crystal, symmetry, system, theory, remark, result
a-InGaZnO4 (cooling rate 270 K/ps), -, "O atom (bonded to 1 In, 1 Ga and 1 Zn; 3.18 Å from the defect) at an O vacancy (charge 0; the missing O was bonded to 3 In and 1 Ga; nearest metals In at 1.5 Å, In at 2.1 Å, In at 2.4 Å, Ga at 2.8 Å and In at 3.7 Å)", r²SCAN, such values missed their lab check; a learned potential made the glass, ¹⁷O QCC (C_Q) 4.33 MHz; asymmetry parameter η of the electric field gradient tensor 0.80
the Al adatom on Lu-terminated C15 Al2Lu(100), -, "ideal cut, lowest-energy termination", RPBE + transition-state theory with r²SCAN vibrations, the same calculation in r2SCAN missed its lab check on pure metals' adatoms; this ideal face wouldn't be stable in equilibrium, "log10 D_fast (defect diffusivity in cm²/s along the faster of two orthogonal surface axes, 300 °C) -8.2"
diamond cubic Si, "Fd-3m, No. 227", "Ti interstitial (Ti_i), spin-3/2 center with charge +1 and near-Td symmetry", DD-PBE0 on HSE06 geometries, -, total spin population on the Si atoms 1.59 electrons; total spin population on the Ti atoms 1.40 electrons
an O vacancy near the interface of amorphous Al2O3 on β-Ga2O3(-201), -, "0.7 Å into the amorphous Al2O3 from interface 2, total charge +1, reaction: H in the O vacancy → the vacancy + H on a nearby anion", HISS, one path at one site in one model; the products have a lower arrangement; not checked against measurements, reverse activation energy 0.00 eV; EFS − EIS 2.49 eV